Q: What does LAK on r²SCAN geometries give for an O atom (bonded to 1 In and 3 Ga; 3.48 Å from the defect) at interstitial H (charge +1; as a hydroxyl; nearest metals Ga at 2.3 Å, Ga at 2.5 Å, Ga at 2.6 Å, In at 2.8 Å and In at 2.9 Å) in amorphous In-Ga mixed oxide with a molar In-to-Ga ratio of 1:2 (remark: such values missed their lab check; a learned potential made the glass)?
A: The quadrupole coupling C_Q of ¹⁷O is -1.98 MHz.

Q: What does r²SCAN+rVV10 give for the band of the scissor of NH2 bonded to Hf (mixed with the scissor of NH2 bonded to Si; one mode per cell) at the reacting site before the step N-Hf(NH2)(NMe2)2* + NH3 → N-Hf(NH2)2(NMe2)* + HNMe2 (earlier: Hf(NMe2)4 binds at N-H and loses NMe2 as HNMe2, then NH3 replaces the grafted group's NMe2 with NH2, releasing HNMe2) on β-Si3N4(0001) with 6.0 NH2/nm² and 6.0 NH/nm² (1.5 nm² cell)?
A: The share of the named motion in the band is 50 %.

Task: estimate the r²SCAN on r²SCAN+rVV10 geometries result for one N2 molecule in amorphous HfAl2O5 (at one cell's lowest site, centred 2.13 Å from the nearest atom of the undisturbed glass, closest contact N to Al 2.20 Å) (remark: not checked against measurements; a learned potential made the glass; bonds of the glass change; for the intact gas, which may also react with the glass).
Answer: solution energy (from the free gas, negative if bound) 2.15 eV

Q: What does HSE06 give for substitutional C on an O site near the amorphous Al2O3/amorphous InGaZn4O7 interface (0.3 Å into the amorphous Al2O3 from interface 1) (remark: one site in one model; includes a wider rearrangement of the stack; this method missed its lab check)?
A: The transition level above valence band of amorphous InGaZn4O7 (+4/+2) is 2.03 eV.

Task: estimate the PBEsol ΔSCF on r²SCAN+rVV10 geometries result for an N atom (in C3H10NSi; bonded to H and Si, and to Ti of the surface) of the adsorbed product of the step SiMe3(NHSiMe3) → SiMe3* + NHSiMe3* on bare (100) face of TiN (coverage 0.86 per nm²) (remark: not checked against measurements; the program warned about the relaxation's electronic state; the product may have lower forms; the hole is probably overscreened in this small cell).
Answer: core-level N 1s binding-energy shift (relative to N bonded to H and 2 Si in gaseous SiMe3(NHSiMe3), after adding the adsorbate-free surface's work function) -3.00 eV

Q: What does transition-state theory on r²SCAN+rVV10 give for the reaction W-O + HBr → W-Br + H-O of one molecule with one W-O bond in WO3 in non-crystalline form (at one 1.69 Å bond picked as typical, with the attacked W bonded to 5 O, and the leaving O to 1 W) (remark: not checked against measurements; a learned potential made the glass; its cells are open ones, with large voids; the search is unsure in glasses with a metal; the attacked bond doesn't fully break; no tunnelling or back reaction)?
A: The log10 of the rate constant in s⁻¹ (once the molecule is beside the bond, 400 °C) is 3.7, the log10 of the rate per bond in s⁻¹ (in equilibrium with the gas at 1 bar, 400 °C) is 0.3, the log10 of the rate constant in s⁻¹ (once the molecule is beside the bond, 900 °C) is 6.9 and the log10 of the rate per bond in s⁻¹ (in equilibrium with the gas at 1 bar, 900 °C) is 2.4.

Q: What does HSE06 give for Co_Zn in cubic ordered ZnSe0.25S0.75 [P-43m, cubic] (an ordered alloy, with the pure elements as reservoirs) (remark: a hybrid suits this metal reservoir poorly; not checked against measurements)?
A: The formation energy with Fermi level in mid gap is 0.12 eV, the most stable charge with Fermi level in mid gap is 0.00 e, the formation energy with Fermi level at valence band top (charge 0) is 0.12 eV and the formation energy with Fermi level at valence band top (charge -1) is 2.93 eV.

Task: estimate the PBE0-D3(BJ)/SMD//B3LYP-D4 result for aqueous Si-O scission with F⁻ as the etching species (Si(OSiH3)F2-OSiH3 cluster for SiO2) (4 further explicit waters, etchant at 1 mol/L, associative path) (remark: this method missed its lab check; in ωB97M-V/SMD it lies below a neighboring minimum, so is no barrier from that side).
Answer: Gibbs energy of the fourth transition state relative to the separated reactants (Si-O breaks, 25 °C) 35.1 kJ/mol